{"compound": "Sc5Au4In(1 0 1) surface", "space_group": "P4/mmm, No. 123", "system": "13.2 Å film", "method": "rMS-RPBEl", "vacuum work function [eV]": 3.5}
{"compound": "Nb2WTiC4(11-20) surface", "space_group": "R3m, No. 160", "system": "7.7 Å film", "method": "r2SCAN+D3(BJ)", "vacuum work function [eV]": 3.9}
{"compound": "La2CoAg(0 1 0) surface", "space_group": "P2_1/m, No. 11", "system": "6.7 Å film", "method": "DFT-HSE06", "average DOS within approximately ±0.2 eV of the Fermi level [states/eV per atom]": 0.515}
{"compound": "Nb10Mo(0 0 1) surface", "space_group": "C2/m, No. 12", "system": "6.2 Å film", "method": "r2SCAN+SOC", "vacuum work function [eV]": 3.6}